RbKAlF5 [No. 47], substitutional H impurity at the F site (2-fold site), substituted fraction x = 1/20
functional: DFT (PBEsol)
calculated widest band gap in the vicinity of the Fermi level: 5.520 eV
calculated HOMO-LUMO energy gap ΔEHL: 5.520 eV

In3Ga2AlSb6 [No. 3], neutral O interstitial defect, 24-atom supercell
functional: hybrid DFT (HSE06)
calculated widest band gap in the vicinity of the Fermi level: 0.695 eV
calculated HOMO-LUMO energy gap ΔEHL: 0.695 eV

MgHg2Zn2Se5 [No. 119]
functional: DD-PBE0
calculated widest band gap in the vicinity of the Fermi level: 1.276 eV
calculated HOMO-LUMO energy gap ΔEHL: 1.276 eV

CuBiSF2 [No. 63]
functional: DFT (r2SCAN)
calculated widest band gap in the vicinity of the Fermi level: 1.907 eV
calculated HOMO-LUMO energy gap ΔEHL: 1.907 eV

NaLiSiH6 [P312]
functional: MS0
calculated widest band gap in the vicinity of the Fermi level: 3.067 eV
calculated HOMO-LUMO energy gap ΔEHL: 3.067 eV

Cd2HgSe2Te [No. 44], substitutional As impurity at the Te site, substituted fraction x = 1/5
functional: hybrid DFT (HSE06)
calculated widest band gap in the vicinity of the Fermi level: 0.548 eV
calculated HOMO-LUMO energy gap ΔEHL: 0.000 eV

Ga3Al3P4Sb2 [No. 8]
functional: DD-RSH-CAM
calculated widest band gap in the vicinity of the Fermi level: 1.421 eV
calculated HOMO-LUMO energy gap ΔEHL: 1.421 eV

HfSn3S7Se [Cm], neutral Se-on-S antisite (site 2 of 7), 24-atom cell
functional: HSE06+D3(BJ)
calculated widest band gap in the vicinity of the Fermi level: 0.847 eV
calculated HOMO-LUMO energy gap ΔEHL: 0.847 eV

CsTe [Pbam]
functional: revPBE0
calculated widest band gap in the vicinity of the Fermi level: 2.626 eV
calculated HOMO-LUMO energy gap ΔEHL: 2.626 eV

CdZn3S3Se [No. 156], neutral O interstitial defect, 32-atom supercell
functional: DFT (r2SCAN)
calculated widest band gap in the vicinity of the Fermi level: 1.281 eV
calculated HOMO-LUMO energy gap ΔEHL: 1.281 eV

barium aluminum niobate [No. 123], neutral H interstitial defect, 30-atom supercell
functional: DFT (PBEsol)
calculated widest band gap in the vicinity of the Fermi level: 1.284 eV
calculated HOMO-LUMO energy gap ΔEHL: 0.000 eV

W3Mo2S10, neutral W-on-Mo antisite defect (site 1 of 2) in a sheet, 30-atom supercell
functional: hybrid DFT (HSE06)
calculated widest band gap in the vicinity of the Fermi level: 2.295 eV
calculated HOMO-LUMO energy gap ΔEHL: 2.295 eV

Fr2NiF6 [No. 225]
functional: DFT (r2SCAN)
calculated widest band gap in the vicinity of the Fermi level: 2.280 eV
calculated HOMO-LUMO energy gap ΔEHL: 2.280 eV

ZnTe [F-43m], Cd substituting for Zn, 12.5% Cd
functional: DD-RSH-CAM
calculated widest band gap in the vicinity of the Fermi level: 2.341 eV
calculated HOMO-LUMO energy gap ΔEHL: 2.341 eV
measured: undoped ZnTe (F-43m): band gap 2.3 eV (bulk)

Cs2BaSn2Te4 [No. 12], neutral Sn-on-Te antisite defect (7-fold site), 27-atom supercell
functional: DFT (r2SCAN)
calculated widest band gap in the vicinity of the Fermi level: 0.585 eV
calculated HOMO-LUMO energy gap ΔEHL: 0.585 eV

BeSiSb2 [I-42d]
functional: LAK
calculated widest band gap in the vicinity of the Fermi level: 0.830 eV
calculated HOMO-LUMO energy gap ΔEHL: 0.830 eV